Calculated properties

Task: estimate the AMSET without the carriers' screening of phonons (r2SCAN's bands fitted to HSE06's, with spin-orbit coupling) result for stannite Cu<sub>2</sub>CdSiTe<sub>4</sub> (I-42m) (temperature: 300, bands: hse06, carriers: holes, doping: 19).
Answer: p-type carrier mobility at 300 K computed with AMSET 183 cm2/V·s, AMSET hole mobility along the second-best axis at 300 K 168 cm2/V·s, fraction of hole scattering due to polar phonons in the pure crystal at 300 K 92 %, hole POP scattering rate at 300 K (undoped crystal) 20.8 per ps, hole drift mobility μ computed using AMSET at a carrier density of 10¹⁹ cm⁻³ and 300 K 107 cm2/V·s and electrical conductivity σ computed with AMSET for 10¹⁹ cm⁻³ hole doping at 300 K 172 S/cm

Q: What does AMSET without the carriers' screening of phonons (r2SCAN's bands fitted to HSE06's, with spin-orbit coupling) give for tin(II) telluride (SnTe) (Pnma) (temperature: 300, bands: hse06, carriers: holes, doping: 19)?
A: The p-type carrier mobility at 300 K computed with AMSET is 242 cm2/V·s, the AMSET hole mobility along the second-best axis at 300 K is 315 cm2/V·s, the fraction of hole scattering due to polar phonons in the pure crystal at 300 K is 97 %, the hole POP scattering rate at 300 K (undoped crystal) is 29.3 per ps, the hole drift mobility μ computed using AMSET at a carrier density of 10¹⁹ cm⁻³ and 300 K is 198 cm2/V·s and the electrical conductivity σ computed with AMSET for 10¹⁹ cm⁻³ hole doping at 300 K is 318 S/cm.
As measured, SnTe (rock salt, Fm-3m) has a hole mobility of 1200 cm²/(V s) (300 K).

Task: estimate the AMSET (r2SCAN's bands fitted to HSE06's, with spin-orbit coupling) result for Ca4SbBr5 (Cmmm) (temperature: 300, bands: hse06, carriers: holes, doping: 19).
Answer: p-type carrier mobility at 300 K computed with AMSET 12 cm2/V·s, AMSET hole mobility along the second-best axis at 300 K 14 cm2/V·s, fraction of hole scattering due to polar phonons in the pure crystal at 300 K 99 %, hole POP scattering rate at 300 K (undoped crystal) 235.7 per ps, hole drift mobility μ computed using AMSET at a carrier density of 10¹⁹ cm⁻³ and 300 K 22 cm2/V·s and electrical conductivity σ computed with AMSET for 10¹⁹ cm⁻³ hole doping at 300 K 36 S/cm

Task: estimate the AMSET without the carriers' screening of phonons (r2SCAN's bands fitted to HSE06's, with spin-orbit coupling) result for Ba<sub>2</sub>PI (R-3m) (temperature: 300, bands: hse06, carriers: holes, doping: 19).
Answer: p-type carrier mobility at 300 K computed with AMSET 1 cm2/V·s, AMSET hole mobility along the second-best axis at 300 K 1 cm2/V·s, fraction of hole scattering due to polar phonons in the pure crystal at 300 K 96 %, hole POP scattering rate at 300 K (undoped crystal) 329.8 per ps, hole drift mobility μ computed using AMSET at a carrier density of 10¹⁹ cm⁻³ and 300 K 1 cm2/V·s and electrical conductivity σ computed with AMSET for 10¹⁹ cm⁻³ hole doping at 300 K 2 S/cm

Task: estimate the AMSET without the carriers' screening of phonons (r2SCAN's bands fitted to HSE06's, with spin-orbit coupling) result for hexagonal antiperovskite Ba<sub>3</sub>BiN.
Answer: p-type carrier mobility at 300 K computed with AMSET 86 cm2/V·s, p-type PF_max (AMSET, 300 K) 3.6 μW/(cm K²), S (AMSET, p = 10¹⁹ cm⁻³, T = 300 K) 175 μV/K, figure of merit zT at 300 K and optimal hole doping, using an assumed value of κ<sub>l</sub> 0.10, AMSET hole mobility along the second-best axis at 300 K 98 cm2/V·s and hole POP scattering rate at 300 K (undoped crystal) 76.5 per ps

Task: estimate the AMSET without the carriers' screening of phonons (r2SCAN's bands fitted to HSE06's, with spin-orbit coupling) result for copper tantalum telluride (Cu<sub>3</sub>TaTe<sub>4</sub>) (P-43m) (temperature: 300, bands: hse06, carriers: holes, doping: 19).
Answer: p-type carrier mobility at 300 K computed with AMSET 643 cm2/V·s, AMSET hole mobility along the second-best axis at 300 K 643 cm2/V·s, fraction of hole scattering due to polar phonons in the pure crystal at 300 K 89 %, hole POP scattering rate at 300 K (undoped crystal) 5.5 per ps, hole drift mobility μ computed using AMSET at a carrier density of 10¹⁹ cm⁻³ and 300 K 212 cm2/V·s and electrical conductivity σ computed with AMSET for 10¹⁹ cm⁻³ hole doping at 300 K 340 S/cm

Q: What does AMSET without the carriers' screening of phonons (r2SCAN's bands fitted to HSE06's, with spin-orbit coupling) give for RuInGa<sub>2</sub> (P2<sub>1</sub>/c) (temperature: 300, bands: hse06, carriers: holes, doping: 19)?
A: The p-type carrier mobility at 300 K computed with AMSET is 242 cm2/V·s, the AMSET hole mobility along the second-best axis at 300 K is 210 cm2/V·s, the fraction of hole scattering due to polar phonons in the pure crystal at 300 K is 97 %, the hole POP scattering rate at 300 K (undoped crystal) is 18.1 per ps, the hole drift mobility μ computed using AMSET at a carrier density of 10¹⁹ cm⁻³ and 300 K is 173 cm2/V·s and the electrical conductivity σ computed with AMSET for 10¹⁹ cm⁻³ hole doping at 300 K is 278 S/cm.

Q: What does AMSET without the carriers' screening of phonons (r2SCAN's bands fitted to HSE06's, with spin-orbit coupling) give for AgCuSiTe<sub>3</sub> (Cc) (temperature: 300, bands: hse06, carriers: holes, doping: 19)?
A: The p-type carrier mobility at 300 K computed with AMSET is 545 cm2/V·s, the AMSET hole mobility along the second-best axis at 300 K is 282 cm2/V·s, the fraction of hole scattering due to polar phonons in the pure crystal at 300 K is 92 %, the hole POP scattering rate at 300 K (undoped crystal) is 11.1 per ps, the hole drift mobility μ computed using AMSET at a carrier density of 10¹⁹ cm⁻³ and 300 K is 204 cm2/V·s and the electrical conductivity σ computed with AMSET for 10¹⁹ cm⁻³ hole doping at 300 K is 327 S/cm.

Task: estimate the AMSET (r2SCAN's bands fitted to HSE06's, with spin-orbit coupling) result for Pb2S5 (C2) (temperature: 300, bands: hse06, carriers: holes, doping: 19).
Answer: p-type carrier mobility at 300 K computed with AMSET 37 cm2/V·s, AMSET hole mobility along the second-best axis at 300 K 42 cm2/V·s, fraction of hole scattering due to polar phonons in the pure crystal at 300 K 96 %, hole POP scattering rate at 300 K (undoped crystal) 157.5 per ps, hole drift mobility μ computed using AMSET at a carrier density of 10¹⁹ cm⁻³ and 300 K 88 cm2/V·s and electrical conductivity σ computed with AMSET for 10¹⁹ cm⁻³ hole doping at 300 K 141 S/cm

Task: estimate the AMSET (r2SCAN's bands fitted to HSE06's, with spin-orbit coupling) result for PbS2 (P2) (temperature: 300, bands: hse06, carriers: holes, doping: 19).
Answer: p-type carrier mobility at 300 K computed with AMSET 31 cm2/V·s, AMSET hole mobility along the second-best axis at 300 K 22 cm2/V·s, fraction of hole scattering due to polar phonons in the pure crystal at 300 K 96 %, hole POP scattering rate at 300 K (undoped crystal) 112.6 per ps, hole drift mobility μ computed using AMSET at a carrier density of 10¹⁹ cm⁻³ and 300 K 57 cm2/V·s and electrical conductivity σ computed with AMSET for 10¹⁹ cm⁻³ hole doping at 300 K 91 S/cm

Task: estimate the AMSET without the carriers' screening of phonons (r2SCAN's bands fitted to HSE06's, with spin-orbit coupling) result for LiAgSn2Si3As6 (I222) (temperature: 300, bands: hse06, carriers: holes, doping: 19).
Answer: p-type carrier mobility at 300 K computed with AMSET 133 cm2/V·s, AMSET hole mobility along the second-best axis at 300 K 99 cm2/V·s, fraction of hole scattering due to polar phonons in the pure crystal at 300 K 93 %, hole POP scattering rate at 300 K (undoped crystal) 19.6 per ps, hole drift mobility μ computed using AMSET at a carrier density of 10¹⁹ cm⁻³ and 300 K 72 cm2/V·s and electrical conductivity σ computed with AMSET for 10¹⁹ cm⁻³ hole doping at 300 K 115 S/cm

Task: estimate the AMSET without the carriers' screening of phonons (r2SCAN's bands fitted to HSE06's, with spin-orbit coupling) result for Cs<sub>2</sub>NaPd<sub>3</sub>IrTe<sub>6</sub> (R-3m) (temperature: 300, bands: hse06, carriers: holes, doping: 19).
Answer: p-type carrier mobility at 300 K computed with AMSET 22 cm2/V·s, AMSET hole mobility along the second-best axis at 300 K 25 cm2/V·s, fraction of hole scattering due to polar phonons in the pure crystal at 300 K 87 %, hole POP scattering rate at 300 K (undoped crystal) 70.7 per ps, hole drift mobility μ computed using AMSET at a carrier density of 10¹⁹ cm⁻³ and 300 K 16 cm2/V·s and electrical conductivity σ computed with AMSET for 10¹⁹ cm⁻³ hole doping at 300 K 26 S/cm

Task: estimate the AMSET without the carriers' screening of phonons (r2SCAN's bands fitted to HSE06's, with spin-orbit coupling) result for Be<sub>2</sub>Sn<sub>2</sub>AsP<sub>3</sub> (C2).
Answer: p-type carrier mobility at 300 K computed with AMSET 429 cm2/V·s, p-type PF_max (AMSET, 300 K) 14.4 μW/(cm K²), S (AMSET, p = 10¹⁹ cm⁻³, T = 300 K) 203 μV/K, figure of merit zT at 300 K and optimal hole doping, using an assumed value of κ<sub>l</sub> 0.24, AMSET hole mobility along the second-best axis at 300 K 370 cm2/V·s and hole POP scattering rate at 300 K (undoped crystal) 11.8 per ps

Task: estimate the AMSET (r2SCAN's bands fitted to HSE06's, without spin-orbit coupling) result for palladium dioxide (PdO<sub>2</sub>) (P-3m1) (temperature: 300, bands: hse06, carriers: holes, doping: 20).
Answer: p-type carrier mobility at 300 K computed with AMSET 50 cm2/V·s, AMSET hole mobility along the second-best axis at 300 K 64 cm2/V·s, fraction of hole scattering due to polar phonons in the pure crystal at 300 K 48 %, hole POP scattering rate at 300 K (undoped crystal) 7.2 per ps, mobility with 10²⁰ holes per cm³ at 300 K by AMSET 10 cm²/(V s) and conductivity with 10²⁰ holes per cm³ at 300 K by AMSET 161 S/cm

Task: estimate the AMSET without the carriers' screening of phonons (r2SCAN's bands fitted to HSE06's, with spin-orbit coupling) result for half-Heusler TaCoSn (F-43m) (temperature: 300, bands: hse06, carriers: holes, doping: 19).
Answer: p-type carrier mobility at 300 K computed with AMSET 65 cm2/V·s, AMSET hole mobility along the second-best axis at 300 K 65 cm2/V·s, fraction of hole scattering due to polar phonons in the pure crystal at 300 K 78 %, hole POP scattering rate at 300 K (undoped crystal) 18.1 per ps, hole drift mobility μ computed using AMSET at a carrier density of 10¹⁹ cm⁻³ and 300 K 47 cm2/V·s and electrical conductivity σ computed with AMSET for 10¹⁹ cm⁻³ hole doping at 300 K 75 S/cm

Task: estimate the AMSET without the carriers' screening of phonons (r2SCAN's bands fitted to HSE06's, with spin-orbit coupling) result for NaTaSe<sub>2</sub> (P6<sub>3</sub>/mmc) (temperature: 300, bands: hse06, carriers: holes, doping: 19).
Answer: p-type carrier mobility at 300 K computed with AMSET 209 cm2/V·s, AMSET hole mobility along the second-best axis at 300 K 302 cm2/V·s, fraction of hole scattering due to polar phonons in the pure crystal at 300 K 90 %, hole POP scattering rate at 300 K (undoped crystal) 19.5 per ps, hole drift mobility μ computed using AMSET at a carrier density of 10¹⁹ cm⁻³ and 300 K 105 cm2/V·s and electrical conductivity σ computed with AMSET for 10¹⁹ cm⁻³ hole doping at 300 K 169 S/cm

Q: What does AMSET without the carriers' screening of phonons (r2SCAN's bands fitted to HSE06's, without spin-orbit coupling) give for Cs2NaNi3RhTe6 (R-3m) (temperature: 300, bands: hse06, carriers: holes, doping: 19)?
A: The p-type carrier mobility at 300 K computed with AMSET is 32 cm2/V·s, the AMSET hole mobility along the second-best axis at 300 K is 47 cm2/V·s, the fraction of hole scattering due to polar phonons in the pure crystal at 300 K is 84 %, the hole POP scattering rate at 300 K (undoped crystal) is 56.2 per ps, the hole drift mobility μ computed using AMSET at a carrier density of 10¹⁹ cm⁻³ and 300 K is 25 cm2/V·s and the electrical conductivity σ computed with AMSET for 10¹⁹ cm⁻³ hole doping at 300 K is 40 S/cm.

Q: What does AMSET in r2SCAN with spin-orbit coupling give for MgBe<sub>3</sub>Te<sub>4</sub> (Pm) (temperature: 300, carriers: holes, doping: 19)?
A: The p-type carrier mobility at 300 K computed with AMSET is 168 cm2/V·s, the S (AMSET, p = 10¹⁹ cm⁻³, T = 300 K) is 233 μV/K and the p-type PF_max (AMSET, 300 K) is 15.1 μW/(cm K²).

Q: What does AMSET without the carriers' screening of phonons (r2SCAN's bands fitted to HSE06's, with spin-orbit coupling) give for Te<sub>4</sub>S (P3<sub>2</sub>21) (temperature: 300, bands: hse06, carriers: holes, doping: 19)?
A: The p-type carrier mobility at 300 K computed with AMSET is 108 cm2/V·s, the AMSET hole mobility along the second-best axis at 300 K is 109 cm2/V·s, the fraction of hole scattering due to polar phonons in the pure crystal at 300 K is 78 %, the hole POP scattering rate at 300 K (undoped crystal) is 25.9 per ps, the hole drift mobility μ computed using AMSET at a carrier density of 10¹⁹ cm⁻³ and 300 K is 81 cm2/V·s and the electrical conductivity σ computed with AMSET for 10¹⁹ cm⁻³ hole doping at 300 K is 130 S/cm.

Task: estimate the AMSET without the carriers' screening of phonons (r2SCAN's bands fitted to HSE06's, with spin-orbit coupling) result for Ba2AuBi (Fm-3m) (temperature: 300, bands: hse06, carriers: holes, doping: 19).
Answer: p-type carrier mobility at 300 K computed with AMSET 272 cm2/V·s, AMSET hole mobility along the second-best axis at 300 K 272 cm2/V·s, fraction of hole scattering due to polar phonons in the pure crystal at 300 K 98 %, hole POP scattering rate at 300 K (undoped crystal) 32.8 per ps, hole drift mobility μ computed using AMSET at a carrier density of 10¹⁹ cm⁻³ and 300 K 217 cm2/V·s and electrical conductivity σ computed with AMSET for 10¹⁹ cm⁻³ hole doping at 300 K 348 S/cm